First-principles data

Al2 Ga5 V5 (space group C2/m, No. 12) was studied in DFT (r2SCAN), where its E_f equals -0.2 eV per atom.

Within r2SCAN+rVV10, C28H26N2O4Ti (space group C2, No. 5) is found to have an E_f of -0.2 eV per atom.

Within r2SCAN+rVV10, Be2 Cl6 Cs1 Ga1 (space group C2/c, No. 15) is found to have an E_f of -1.6 eV per atom.

Within r2SCAN+rVV10, Cl1 H1 Pa1 Se1 (space group R3m, No. 160) is found to have an E_f of -1.5 eV per atom.

Au13 Ga5 (space group Pm, No. 6) was studied in DFT (r2SCAN), where its E_f equals -0.1 eV per atom.

Within r2SCAN+rVV10, As1 Hg1 Sb1 (space group P3m1, No. 156) is found to have an E_f of 0.1 eV per atom.

C2 Si1 V3 (space group P6_3/mmc, No. 194) was studied in DFT (r2SCAN), where its E_f equals -0.6 eV per atom.

Within DFT (r2SCAN), Tl2B4O5(OH)4·H2O (space group P-1, No. 2) is found to have an E_f of -1.8 eV per atom.

Bi2 In1 K2 Na1 (space group Ibam, No. 72) was studied in r2SCAN+rVV10, where its E_f equals -0.5 eV per atom.

Ca1 Ni5 Sn1 (space group Pnma, No. 62) was studied in DFT (r2SCAN), where its E_f equals -0.2 eV per atom.

Gd4 Ni2 Zn3 (space group P2/m, No. 10) was studied in DFT (r2SCAN), where its E_f equals -0.3 eV per atom.

Within DFT (r2SCAN), Au5 Ga3 La1 (space group Cmcm, No. 63) is found to have an E_f of -0.4 eV per atom.

Within DFT (r2SCAN), Cu1 Gd1 K1 S3 (space group Cmcm, No. 63) is found to have an E_f of -1.5 eV per atom.

Within DFT (r2SCAN), ordered FeGa0.2Al0.8 (space group P4/mmm, No. 123) is found to have an E_f of -0.2 eV per atom.

Within r2SCAN+rVV10, C22H18CuLu2N2O18 (space group P-1) is found to have an E_f of -0.9 eV per atom.

CoSi64 (space group R-3m) was studied in DFT (r2SCAN), where its E_f equals 0.0 eV per atom.